Computed values

HSE06 hybrid DFT gives interstitial hydrogen near the interface between amorphous Al2O3 and the underlying amorphous InGaZnO4 (2.2 Å into the amorphous InGaZnO4 from interface 2, bonded to 1 O at charge +1, bonded to 1 In at charge -1) (remark: one site in one model; shallow levels aren't counted) a stable defect charge from VBM to CBM of amorphous InGaZnO4 of 1 e. HSE06 ΔSCF predicts that an O atom (bonded to 2 Hf at 1.93 to 1.95 Å with an angle of 149°; 5.7 Å from the defect's centre; 4.8 Å into the amorphous HfO2 from the interface) at an O vacancy (charge 0; 1.7 Å into the amorphous HfO2 from the interface) in a stack of amorphous HfO2 on an amorphous Al2O3 substrate (remark: atoms' shifts narrowly missed their lab check; one small model of the interface) has an O 1s core-level shift with respect to the mean binding energy in the interior of a-HfO2 without the defect of -0.40 eV. ωB97M-V//ωB97X-D3(BJ) gives the gas-phase dissociation Nb(NtBu)(OH)2⁻ → Nb(NtBu)(OH) + OH⁻ (remark: not checked against measurements; a ground state's spin is unsure) an E_diss at 0 K of 4.45 eV. r2SCAN meta-GGA predicts that cubic CuSe2 (r2SCAN structure) has a resistivity–mean free path product, constant-λ approximation of 15.3 ×10⁻¹⁶ Ω m². ωB97M-V//ωB97X-D3(BJ) gives removal of one neutral fluorine atom from CFBr2I⁺ in vacuum to leave CBr2I⁺ (remark: not checked against measurements) an E_diss at 0 K of 2.43 eV. DFT-LDA predicts that wurtzite Al0.75Sc0.25N with Zn on 4.17% of the cation sites and Si on 4.17% of the cation sites (stress-free, one quasi-random Al32Sc12Si2Zn2N48 cell) has a static k value perpendicular to the c-axis at fixed strain of 9.61 and a static dielectric tensor component ε33 at fixed strain of 12.83. transition-state theory on r2SCAN+rVV10 (no better than guessing on published processes) predicts that the initial uptake of MoCl5 with no inhibitor on model Mo native-oxide surface (amorphous MoO3, 4.1 OH sites/nm²) with respect to amorphous SiO2 (4.1 OH sites/nm²) (precursor at 10 Pa) (remark: this method missed its lab check on sticking probabilities; first steps on ideal surfaces, not a film's selectivity; one patch of a glass that a learned potential made; the limits are for a further step that takes 1 s or no time; the slab has a lower form; this approach missed its lab check on selectivity; uptake on SiO2 may be too low; uptake on oxidised Mo is rough) has a lower limit of log10 of the uptake rate on oxidised Mo over that on SiO2 at 250 °C of -1.7, a lower limit of log10 of the uptake rate on oxidised Mo over that on SiO2 at 400 °C of -1.3, a lower limit of log10 of the uptake rate on oxidised Mo over that on SiO2 at 550 °C of -1.0, an upper estimate of the log10 relative uptake rate, surface-oxidized Mo versus SiO2, at 250 °C of 1.0, an upper estimate of the log10 relative uptake rate, surface-oxidized Mo versus SiO2, at 400 °C of 1.5 and an upper estimate of the log10 relative uptake rate, surface-oxidized Mo versus SiO2, at 550 °C of 1.5. PBE0-D3(BJ)//ωB97X-D3(BJ) gives the gas-phase reaction RuO4 + Si(NH2)4 → RuO3(NHSi(NH2)3)(OH) (second reactant: a molecular model of an amino group; surface modeled: silicon nitride) (remark: not checked against measurements; a species has a lower, rearranged form) an enthalpy change of the reaction at 298 K of 78.8 kJ/mol. rev-vdW-DF2 gives SiHCH2CHCH2* dissociation to CH2CHCH2* + SiH* on CoSi2(111)-Si (remark: this method missed its lab check) a forward barrier Ea,fwd, referenced to the adsorbed reactant of 0.82 eV. r2SCAN+rVV10 gives polar orthorhombic (Pca21) Hf0.5Zr0.5O2 with Sn on 6.25% of the cation sites (stress-free, one quasi-random Hf15Zr15Sn2O64 cell, uniform polarization reversal through the tetragonal structure) an average anion displacement relative to the cations of 0.561 Å and an effective anion charge averaged over the switching path of -1.95 e. r2SCAN+rVV10 predicts that a silicon interstitial in 2H-WS2 (remark: this charge state isn't settled) has a Bader charge on Si for defect charge state q = +2 of 1.43 e, a Bader charge on Si for defect charge state q = +1 of 1.31 e and a Bader charge on Si for defect charge state q = -2 of 1.50 e. LDA on r2SCAN+rVV10 geometries gives a ferroelectric o-phase (Pca21) HfO2 (001) layer between two grounded Rh (111) contacts (8 cation planes thick, fcc Rh strained to fit the film, abrupt single-domain model, polarization counted from cubic fluorite) (remark: the same calculation in r2SCAN+rVV10 missed its lab check; the electrode is strained by up to 5.8%; includes any change in the interface's bonding) an electron barrier with polarization pointing away from the electrode minus that with it pointing toward the electrode of -0.36 eV. r2SCAN meta-GGA gives an In atom (bonded to 4 O; 3.68 Å from the defect) at interstitial H (charge -1; as H on metal; nearest metals In at 1.8 Å, In at 1.9 Å, Ga at 3.1 Å, Ga at 3.3 Å and In at 3.3 Å) in amorphous In-Ga-Zn oxide (In:Ga:Zn = 10:1:1) (remark: such values missed their lab check, which had only other elements; a learned potential made the glass; usually not the lowest form at this charge; includes a lasting rearrangement of the glass) a ¹¹⁵In quadrupolar coupling constant C_Q of 161 MHz and an electric field gradient asymmetry parameter of 0.61. r2SCAN + transition-state theory predicts that interstitial H in amorphous In-Zn-O with an In/Zn atomic ratio of 1/5 (150-atom sample no. 3) (remark: a learned potential made the glass; the activation energy is too high, to judge by measurements) has a log₁₀ Dq (cm² s⁻¹), q = +1, at 100 °C of -16.3, a log₁₀ Dq (cm² s⁻¹), q = +1, at 200 °C of -13.1, a log₁₀ Dq (cm² s⁻¹), q = +1, at 300 °C of -11.1 and a log₁₀ Dq (cm² s⁻¹), q = +1, at 400 °C of -9.7. r2SCAN + Landauer transport gives bicrystal of bcc Mo with interstitial C at the asymmetric Σ33 33.6° boundary (-2 -13 5)∥(-3 -3 2) (site ranked 16 of 76 from the most stable by a learned potential, 0.72 solute atoms per nm²) (remark: this method missed its lab check on pure metals' clean boundaries) a ΔγGB (specific resistance change from the clean GB) of 0.063 fΩ m², a RA of 0.902 fΩ m², a mean reflection coefficient for electrons arriving from the (-2 -13 5) grain of 52.6 %, a mean reflection coefficient for electrons arriving from the (-3 -3 2) grain of 51.9 % and an areal Landauer conductance of 0.5796 ×10¹⁵ S/m². r2SCAN+rVV10 predicts that the reaction PH3 → PH2* + H* (with the H going to the surface's O, opening one of the surface's Si-O bonds) on methylated amorphous SiO2 (a model of SiOCH), with 2.8 Si-CH3 and 1.4 OH per nm² (1.45 nm² cell) (remark: not checked against measurements; one patch of a glass that a learned potential made; the slab may have a lower form) has a reaction energy with the products still adsorbed, referenced to the separated reactants of 1.39 eV.